{"formula": "Ge(OH)3–OGeH3 + H3O⁺(aq) (Ge–O acid hydrolysis, GeO2 cluster model)", "case": "with 3 extra explicit water molecules and 1 M etchant, via an associative route", "xc": "PBE0-D3(BJ)/SMD//B3LYP-D4", "remark": "this method missed its lab check; probably too high, as the hydronium must stay beside the bond", "G_rel of the reactant complex (RC) at 25 °C, with the infinitely separated reactants set to zero [kJ/mol]": 26.1, "Gibbs free energy of the first transition state (Ge-O bond formation and H transfer) relative to the separated reactants at 25 °C [kJ/mol]": 39.6, "Gibbs energy of the addition intermediate at 25 °C measured from the isolated reactants [kJ/mol]": 38.6, "Gibbs free energy ΔG at 25 °C of the second transition state, involving cleavage of the Ge–O bond and 2 hydrogen transfers, referenced to infinitely separated reactants [kJ/mol]": 52.5, "Gibbs free energy of the product complex relative to the separated reactants at 25 °C [kJ/mol]": 26.8}
{"formula": "reaction Ru(cymene)(chd)* → Ru(cyclo[CH2CHCHCHCHCH])(cymene)* + H* on Ru(10-11)", "case": "chd: 1,3-cyclohexadiene, cymene: p-cymene", "xc": "RPBE//rev-vdW-DF2", "remark": "a lower path, on which other bonds change too, may exist", "transition-state energy relative to the gas-phase reactant [eV]": 1.08}
{"formula": "amorphous In-Ga-O with In:Ga = 1:1", "case": "metal with a share of the trapped electrons at an O vacancy (charge 0)", "xc": "LAK ΔSCF on r2SCAN geometries", "remark": "not checked against measurements; a learned potential made the glass; some sites may ionize in a larger cell; some sites aren't minima in HSE06; some sites include a lasting rearrangement of the glass", "In 3d core-level shift (CLS) averaged over 17 In sites and referenced to the mean In binding energy in the defect-free film [eV]": -0.34, "lower end of the range of In 3d binding-energy shifts ΔEb at 17 In sites (zero at the In mean of the film without defects) [eV]": -0.87, "In 3d chemical shift with respect to the average In 3d binding energy in the defect-free film, highest of 17 sites where that atom is indium [eV]": 0.18, "1σ spread of the In 3d core-level binding-energy shift over 17 sites where that atom is In [eV]": 0.27, "In 3d BE shift vs. the defect-free film's In mean (average of the 12 sites with 4 O as bonded neighbors) [eV]": -0.33, "In 3d BE shift vs. the defect-free film's In mean (average of the 3 sites with 5 O as bonded neighbors) [eV]": -0.46}
{"formula": "neutral Fe atom interacting with a neutral Ir atom in vacuum", "case": "energetically lowest electronic state obtained", "xc": "scalar-relativistic r2SCAN", "energy spacing of the two most stable electronic configurations identified at an interatomic distance of 0.7 Å [eV]": 0.44, "energy spacing of the two most stable electronic configurations identified at an interatomic distance of 0.8 Å [eV]": 0.75, "energy spacing of the two most stable electronic configurations identified at an interatomic distance of 0.9 Å [eV]": 0.58, "energy spacing of the two most stable electronic configurations identified at an interatomic distance of 1 Å [eV]": 0.25, "energy spacing of the two most stable electronic configurations identified at an interatomic distance of 1.1 Å [eV]": 0.13, "energy spacing of the two most stable electronic configurations identified at an interatomic distance of 1.2 Å [eV]": 0.41}
{"formula": "gaseous Fe(cod)(CO)3", "case": "cod: 1,5-cyclooctadiene", "xc": "PBE0-D3(BJ)", "total dipole moment [D]": 3.62, "HOMO eigenvalue [eV]": -6.14, "computed HOMO/LUMO gap, ΔEH-L [eV]": 5.68, "ZPE [kJ/mol]": 553.0, "standard entropy S° at 298 K [J/(mol K)]": 494, "calculated harmonic wavenumber of the strongest IR absorption band [cm-1]": 2064}
{"formula": "free-standing Janus MoSSe ML (2H) containing P at one Se site", "xc": "HSE06", "remark": "such sites, shapes and spins missed their lab check", "M_tot (spin only, q = +1) [μ_B]": 0.0, "dNN(P–Mo), q = +1 [Å]": 2.34, "M_tot (spin only, q = 0) [μ_B]": 1, "dNN(P–Mo), q = 0 [Å]": 2.35, "q_Bader(P), charge state 0 [e]": -0.43, "M_tot (spin only, q = -1) [μ_B]": 0.0}
{"formula": "gaseous SiF2ClI", "case": "name: chlorodifluoroiodosilane", "xc": "ωB97X-D3(BJ)", "Hirshfeld atomic charge of Si [e]": 0.45, "Hirshfeld charge per F atom [e]": -0.18, "Hirshfeld atomic charge of Cl [e]": -0.08, "Hirshfeld atomic charge of I [e]": -0.01}
{"formula": "amorphous InGaZnO4 (cooled at 270 K/ps)", "case": "O atom (neighbours Ga at 1.84 Å (which has 4 O), In at 2.05 Å (4 O), In at 2.20 Å (6 O)), defect-free, quenched sample 2", "xc": "r2SCAN ΔSCF", "remark": "not checked against measurements; a learned potential made the glass", "O 1s XPS binding energy shift vs. the mean over O atoms in the defect-free film [eV]": 0.26}
{"formula": "layered hexagonal AlN co-doped with 4.17 cat% Ca and 4.17 cat% Hf, held flat", "case": "stress-free, Al44Ca2Hf2N48 SQS supercell, one configuration", "xc": "r2SCAN", "remark": "not checked against measurements", "energy relative to the wurtzite-type (B4) structure [meV per formula unit]": 207.5}
{"formula": "CH2NH2* dissociation to CHNH2* and H* on C54-phase TiSi2(131) with mixed Si/Ti termination (indexed with a < b < c)", "xc": "harmonic transition-state theory on r2SCAN+rVV10//rev-vdW-DF2", "remark": "the same calculation in rev-vdW-DF2 missed its lab check on barriers", "base-10 logarithm of the forward reaction rate constant in s⁻¹ at 200 °C": 4.7, "base-10 logarithm of the forward reaction rate constant in s⁻¹ at 300 °C": 6.1, "base-10 logarithm of the forward reaction rate constant in s⁻¹ at 400 °C": 7.1, "log10 of the reverse rate constant in s⁻¹ at 300 °C, per site at unit coverages": 6.2}
{"formula": "Si0.5Ge0.5(100)-(2×1), with one Cl on each dimer atom", "case": "etch step (*Ge)(*Si)SiCl2 + HCl(g) → (*Si)SiCl3 + *GeH (HCl breaking the Si-Ge back bond; once the site has reacted with 1 HCl), 1.22 nm² cell", "xc": "transition-state theory on RPBE//r2SCAN+rVV10", "remark": "r2SCAN+rVV10 missed its lab check on barriers; includes the strain of a crowded layer; one random arrangement of the alloy", "log10 of the rate of passing over the activation barrier in s⁻¹ per available site, gas reactant at 1 Torr, 25 °C": -32.6, "log10 of the rate of passing over the activation barrier in s⁻¹ per available site, gas reactant at 1 Torr, 250 °C": -17.6, "log10 of the rate of passing over the activation barrier in s⁻¹ per available site, gas reactant at 1 Torr, 600 °C": -9.4}
{"formula": "FSG (SiOF) with 7 at.% F (modeled as Si36F8O68)", "case": "reaction Si-O + HF → Si-F + H-O of one molecule with one Si-O bond, a single typical 1.63 Å bond between the attacked Si (bound to 4 O) and the leaving O (bound to 2 Si, bond angle 130°)", "xc": "PBE0-D3(BJ) on r2SCAN+rVV10 geometries", "remark": "barely checked against measurements; the glass is a bond-switching model; probably about 0.2 eV too low, to judge by coupled cluster on molecules", "E(TS) − E(free molecule) − E(empty glass) [eV]": 1.16, "activation energy relative to the molecule's lowest-energy state next to the bond [eV]": 0.98}
{"formula": "amorphous In-Zn-O with In:Zn = 1:1", "case": "O atom (bonded to 3 In and 1 Zn at 2.06 to 2.30 Å), sample 3, generated by quenching, no defect introduced", "xc": "r2SCAN", "remark": "such values missed their lab check; a learned potential made the glass", "NQCC C_Q for ¹⁷O [MHz]": -2.83, "EFG asymmetry parameter η": 0.82}
{"formula": "reaction Ni(iPr-dad)2(g) + SiCl4(g) + 2 H2(g) → NiSi(s) + 2 CH3C(CH2)NH2(g) + 2 CH2CNH(g) + 3 C2H4(g) + 4 HCl(g)", "case": "iPr-dad: 1,4-diisopropyl-1,4-diazabutadiene", "xc": "ωB97M-V with measured sublimation enthalpies and rev-vdW-DF2's formation energy of the solid", "remark": "this method missed its lab check", "ΔH(298 K) of reaction [eV]": 7.27}
{"formula": "adsorbate-free m-ZrO2(-111)", "case": "etch step HCl(g) → Cl (on 1 Zr) + H (on 1 O) (HCl splitting its H-Cl bond, starting over Zr and O), lateral cell area of 1.33 nm²", "xc": "ωB97M-V//r2SCAN+rVV10", "remark": "not checked against measurements", "reaction energy with the separated reactants as the zero of energy [eV]": -2.13}
{"formula": "MeSO3H adsorbed on Si(100)-(2×1), with one Cl on each dimer atom", "case": "coverage 0.85 × 10¹⁴ cm⁻², molecular state", "xc": "r2SCAN+rVV10", "Bader charge on the adsorbate (net, positive for electron loss) [e]": -0.01, "vacuum energy level shift on adsorption [eV]": 0.48}
{"formula": "gaseous CF2Br", "case": "name: bromodifluoromethyl radical", "xc": "ωB97M-V//ωB97X-D3(BJ)", "Br 4p AO contribution to the excess-electron MO (optimized anion) [%]": 65, "C 2p AO contribution to the excess-electron MO (optimized anion) [%]": 16, "C 2s AO contribution to the excess-electron MO (optimized anion) [%]": 10, "F 2p AO contribution to the excess-electron MO (optimized anion) [%]": 7, "excess-electron orbital RMS radius (optimised anion) [Å]": 1.8}
{"formula": "polar orthorhombic (Pca21) HfO2", "case": "biaxially strained (-1%) (111) film, monodomain state, direction 1 the long axis and direction 3 the polar axis, with P measured from fluorite", "xc": "r2SCAN", "remark": "not checked against measurements", "piezoelectric modulus d33,f of a laterally clamped film along the surface normal [pm/V]": -2.30}
{"formula": "neutral Kr atom interacting with a neutral Sr atom in vacuum", "case": "most stable electronic state found, E = 0 for the dissociated atoms", "xc": "scalar-relativistic LDA", "remark": "not checked against measurements", "pair potential V(r) at r = 1.3 Å [eV]": 67.00, "pair potential V(r) at r = 1.4 Å [eV]": 47.36, "pair potential V(r) at r = 1.5 Å [eV]": 33.64, "pair potential V(r) at r = 1.6 Å [eV]": 23.97, "pair potential V(r) at r = 1.8 Å [eV]": 12.13, "pair potential V(r) at r = 2 Å [eV]": 6.049}
{"formula": "Co(iPr-amd)2 adsorbed on Si-terminated CoSi2(111) precovered with 16.1 Si per nm²", "case": "1.49 nm² cell, iPr-amd: N,N'-diisopropylacetamidinate", "xc": "optB88-vdW//rev-vdW-DF2", "remark": "the same calculation in rev-vdW-DF2 missed its lab check on clean surfaces; it binds differently on the clean surface", "adsorption energy difference from the bare surface (positive if weaker) [eV]": 0.95}
{"formula": "wurtzite GaN alloyed with Sc at 12.5% of the cation sites", "case": "cell relaxed to zero stress, single Ga42Sc6N48 SQS, all units switched together via the layered hexagonal phase", "xc": "PBEsol", "spontaneous polarisation along c, taken as half the switched charge [μC cm⁻²]": 128.3}
{"formula": "alpha-quartz SiO2", "case": "Ga at the Si position (Ga_Si), total spin moment of 2 μB in the +1 charge state and 1 μB in the 0 charge state, with a metastable structure in the 0 charge state", "xc": "HSE06", "(+/0) defect level above the top of the valence band [eV]": 0.19, "(+/0) defect level below the bottom of the conduction band [eV]": 7.64}
{"formula": "single He atom on a freestanding h-BN monolayer with one N vacancy", "case": "the relaxed defect's two sides differ, and one is called the upper", "xc": "rev-vdW-DF2 on r2SCAN+rVV10 geometries", "remark": "r2SCAN+rVV10 missed its lab check on the few such cases measured; partly strain, at r2SCAN+rVV10's lattice constant", "potential energy at the permeation saddle point relative to infinite gas–sheet separation [eV]": 3.61, "barrier to pass through the sheet from its physisorption well on the upper side [eV]": 3.63}
{"formula": "gas-phase dissociative electron attachment e⁻ + LaH(vinyl)2 → LaH(vinyl)⁻ + C2H3", "xc": "PBE0-D3(BJ)//ωB97X-D3(BJ)", "remark": "not checked against measurements", "thermodynamic energy threshold E_thr at 0 K [eV]": 2.68}